First-principles data

Crystal, Space group, System, Method, Result, measured
PaTcP, P63/mmc, -, GGA-PBEsol, average volume per atom 17.6 Å^3/atom, -
hexagonal Ni₆Ge₂As, "P6̄2m, #189", without spin polarization, r²SCAN, heat of formation -0.25 eV per atom, -
cubic Cs₂AgWCl₆, "Fm3̄m, #225", -, r2SCAN+rVV10, density 4.69 g/cc; E_coh per atom 3.63 eV per atom, -
Th2N2Te, P-3m1, -, GGA-PBE, density 9.34 g/cc; signed distance to the hull of all other phases (positive above) 75 meV/atom; E_coh per atom 6.84 eV per atom, "Th2N2Te (U2N2Sb type, I4/mmm): density 9.44 g/cm³ (X-ray density, X-ray diffraction)"
AsCl5, P-43m, -, r²SCAN, average volume per atom 32.2 Å^3/atom, -
monoclinic ordered Rb₀.₆K₀.₄I, "C2/m, #12", -, HSE, calculated energy band gap 4.63 eV, -
orthorhombic GdMg₂Rh₅B₂, "Cmmm, #65", -, r²SCAN, magnetic moment per atom 0.71 μ_B/atom, -
orthorhombic La₃Pt₂Ge₅, "Cmcm, #63", -, r²SCAN, average volume per atom 22.4 Å^3/atom, -